When tetragonal Cs₂CaCl₂I₂ (I4/mmm, no. 139) (+1.5% strain applied along the [100] axis) is calculated with r2SCAN+D3(BJ)-ATM+SOC, the strain energy E_s is 0.966 meV per atom and the uniaxial stress σ (positive in tension) is 0.498 GPa.
When trigonal Mo₂C (P3̄m1, no. 164) is calculated with HSE06, the atomic volume is 12 Å^3/atom.
When Zn5S3Se2 (R-3m) is calculated with PBEsol, the density of states within about 0.2 eV of the Fermi energy is 0.199 states/eV per atom.
When orthorhombic Hf₂V₂C₃N (Pmmm, no. 47) (in the Hf₂Ta₂C₃N lattice) is calculated with r2SCAN+SOC, the density of states within about 0.2 eV of the Fermi energy is 0.406 states/eV per atom.